Calculated properties

[HSE06@PBE] Ge3Si [R3m], (11-20) surface, 12.0 Å film, hydrogen-capped: computed band gap = 1.38 eV
[MACE-MPA-0 (machine-learned potential)] La4ZrSi2O12 [R-3]: elastic constant C44 = 47.14 GPa, highest zone-centre vibration of the computed cell = 751.1 cm⁻¹, Poisson's ratio (Hill average) = 0.329, longitudinal speed of sound in a polycrystal = 6.220 km/s, transverse speed of sound in a polycrystal = 3.142 km/s, elastic Debye temperature = 457.9 K
[DFT (PBEsol)] InGa2P2As [Imm2], Se_As center, sublattice concentration 1/5: lattice constant a = 3.969 Å, lattice constant b = 4.040 Å, lattice constant c = 17.09 Å, mean distance from the doped site to its 4 nearest neighbours = 2.615 Å, change in volume per atom = 1.067 %
[DFT-LDA] ordered Mg0.5Cd0.25Hg0.25Te [Pm], neutral Te_Hg center, supercell size: 32 atoms, reference: pure elements (remark: doubtful: it includes the strain energy of another functional's geometry): formation energy = 1.71 eV